Computed values

SrK2Ge4 (space group R3m) was studied in HSE06 hybrid DFT, where its formation enthalpy equals -0.28 eV/atom. VNiF4 (space group Cmmm) was studied in r2SCAN meta-GGA, where its magnetic moment per atom equals 0.17 μB/atom. Ba2MgUO6 (space group Fm-3m) was studied in HSE06 hybrid DFT, where its mean atomic volume equals 14.7 Å^3/atom. Within r2SCAN meta-GGA, AuNaGe (space group Imm2) is found to have a formation enthalpy of -0.33 eV/atom. half-Heusler SnGaLi was studied in r2SCAN meta-GGA, where its density equals 5.12 g/cc, its signed distance to the hull of all other phases (positive above) equals -54 meV atom⁻¹ and its cohesive energy per atom equals 2.87 eV/atom. cobalt(II) oxide (CoO) (space group P42/mnm) was studied in r²SCAN+U, where its theoretical smallest direct band-gap energy Eg,dir equals 1.20 eV. ZnCuBaP2 (space group I-4m2) was studied in r2SCAN meta-GGA, where its shear modulus of elasticity equals 30 GPa and its Young's modulus E equals 79 GPa. Within r2SCAN meta-GGA, lithium nitridoferrate(II) (Li4FeN2) (space group Immm) is found to have a formation enthalpy of -0.36 eV/atom. FrRbI2 (space group R-3m) was studied in r²SCAN+rVV10, where its magnetic moment per atom equals 0.00 μB/atom. SnPdCa8O12 (space group R-3) was studied in r2SCAN meta-GGA, where its theoretical bandgap equals 2.49 eV. Mn3RbO6 (space group C2/c) was studied in r²SCAN+rVV10, where its theoretical bandgap equals 0.77 eV. Rh3CeSi2 (space group Imma) was studied in r2SCAN meta-GGA (remark: the magnetic order is undecided), where its magnetic moment per atom equals 0.15 μB/atom.